Simulation summary

[r2SCAN meta-GGA] Pt10Ag7GaB2 in Cm: shear modulus = 46 GPa, Young's modulus = 126 GPa
[r2SCAN+rVV10] CsY5Ni4Bi4Te2 in P-3m1: shear modulus = 37 GPa, Young's modulus = 91 GPa
[r2SCAN meta-GGA] calcium acetylide-II: shear modulus = 18 GPa, Young's modulus = 48 GPa
[r2SCAN+rVV10] orthorhombic tin(IV) selenide (SnSe2) in Pnma: shear modulus = 18 GPa, Young's modulus = 48 GPa
[r2SCAN+U] cubic Ni16Si7PoO32 in P-43m: shear modulus = 84 GPa, Young's modulus = 223 GPa
[r2SCAN+rVV10] trigonal magnesium beryllium nitride (MgBe2N2) in P-3m1: shear modulus = 184 GPa, Young's modulus = 423 GPa
[GGA-PBEsol] hexagonal Ba-Pd-Zn compound BaPdZn in P63/mmc: shear modulus = 17 GPa, Young's modulus = 46 GPa
[r2SCAN meta-GGA] tetragonal platinum monosilicide (PtSi) in I4/mmm: shear modulus = 34.7 GPa, Young's modulus = 95.9 GPa
[r2SCAN meta-GGA] tetragonal gallium orthovanadate (GaVO4) in P42/nmc: shear modulus = 53 GPa, Young's modulus = 144 GPa
[r2SCAN meta-GGA] orthorhombic magnesium bismuthate (Bi2MgO6) in Pbcn: shear modulus = 57 GPa, Young's modulus = 146 GPa
[r2SCAN meta-GGA] triclinic AgZn2As2O8 in P-1: shear modulus = 36 GPa, Young's modulus = 93 GPa
[r2SCAN meta-GGA] tetragonal aluminium monoxycarbide (Al2CO) in I-42d: shear modulus = 89 GPa, Young's modulus = 227 GPa
[r2SCAN+U] ZnV7O17 in P-1: shear modulus = 26 GPa, Young's modulus = 66 GPa
[r2SCAN+rVV10] tetragonal Ga2ZnSiAs4 in I-42m: shear modulus = 48 GPa, Young's modulus = 120 GPa
[r2SCAN meta-GGA] hexagonal Y-Tc-Ga compound Y2Tc3Ga in P63/mmc: shear modulus = 47 GPa, Young's modulus = 127 GPa
[r2SCAN meta-GGA] tetragonal lanthanum cobalt germanide (LaCo9Ge4) in I4/mcm: shear modulus = 52 GPa, Young's modulus = 141 GPa
[r2SCAN+U] Mg13Mn17O48 in P-1: shear modulus = 49 GPa, Young's modulus = 131 GPa
[GGA-PBEsol] tetragonal lanthanum zinc tin oxide (LaZnSnO) in P4/nmm: shear modulus = 31 GPa, Young's modulus = 81 GPa
[r2SCAN+rVV10] tetragonal indium tin bismuth telluride (In4SnBi2Te) in I-42m: shear modulus = 17 GPa, Young's modulus = 44 GPa
[r2SCAN+rVV10] orthorhombic RbAuO4H4 in I222: shear modulus = 11 GPa, Young's modulus = 31 GPa
[r2SCAN meta-GGA] orthorhombic Y-Sc-Ga compound YScGa3 in Cmcm: shear modulus = 59 GPa, Young's modulus = 143 GPa
[r2SCAN meta-GGA] tetragonal strontium palladium arsenide (SrPd2As2) in P4/mmm: shear modulus = 32 GPa, Young's modulus = 85 GPa
[r2SCAN meta-GGA] NiRu2Al3 in P-3m1: shear modulus = 124 GPa, Young's modulus = 311 GPa
[r2SCAN+rVV10] cubic silicon ditelluride (SiTe2) in I213: shear modulus = 7 GPa, Young's modulus = 17 GPa
[r2SCAN meta-GGA] monoclinic Si2SeS3 in P21/c: shear modulus = 9 GPa, Young's modulus = 21 GPa
[r2SCAN meta-GGA] monoclinic nickel titanium molybdenum sulfide (NiTi2Mo7S18) in Cm: shear modulus = 31 GPa, Young's modulus = 78 GPa
[r2SCAN+rVV10] orthorhombic terbium silver antimonide (Tb5Ag2Sb) in Pna21: shear modulus = 15 GPa, Young's modulus = 42 GPa
[r2SCAN meta-GGA] orthorhombic Hf4B2AsTe in Pmma: shear modulus = 93 GPa, Young's modulus = 229 GPa
[r2SCAN meta-GGA] cubic iridium aluminum silicide (Ir7Al6Si8) in Im-3m: shear modulus = 87 GPa, Young's modulus = 227 GPa
[r2SCAN meta-GGA] LaSn in Cmcm: shear modulus = 34 GPa, Young's modulus = 85 GPa
[r2SCAN+rVV10] Zn2Al in P-3m1: shear modulus = 33 GPa, Young's modulus = 88 GPa
[r2SCAN+rVV10] monoclinic sodium bismuth disulfide (NaBiS2) in C2/m: shear modulus = 31 GPa, Young's modulus = 77 GPa